Ge5Si2C (Pm), Al substituting for Ge (site 4 of 5), 10% Al by GGA-PBEsol -> density of states within about 0.4 eV of the Fermi level 0.196 states/eV per atom
Ca5Au2Sn (Fmmm), neutral Sn-on-Ca antisite (site 1 of 3), 32-atom cell by r2SCAN+SOC -> density of states within about 0.4 eV of the Fermi level 0.584 states/eV per atom
C4Ta4Ti3V (#156), Nb on the Ti site (site 1 of 3), 1 in every 12 substituted by r2SCAN+SOC -> density of states within about 0.4 eV of the Fermi level 0.561 states/eV per atom
GaLa5Ru2 (#69), Lu on the La site (site 1 of 3), 1 in every 20 substituted by MS-B86bl -> density of states within about 0.4 eV of the Fermi level 0.860 states/eV per atom
Al4Ba2GeSi3 (#21), As on the Si site (5-fold site), 1 in every 9 substituted by HSEsol -> density of states within about 0.4 eV of the Fermi level 0.296 states/eV per atom
Mg4N8Ta3Ti (#166), C on the N site (next to 3 Mg, 2 Ta and 1 Ti), 1 in every 16 substituted by r²SCAN -> density of states within about 0.4 eV of the Fermi level 0.256 states/eV per atom
TiBr2I (Cmcm) by r2SCAN+D3(BJ) (remark: doubtful: the cell's symmetry or starting geometry may have kept it from a lower structure) -> density of states within about 0.4 eV of the Fermi level 0.657 states/eV per atom, spin polarisation near the Fermi level 27.56 %, largest spin moment on one atom 0.145 μB
Ca3CoIn3Sn2 (#189), Mg on the Sn site, 1 in every 6 substituted by HSE06 -> density of states within about 0.4 eV of the Fermi level 0.332 states/eV per atom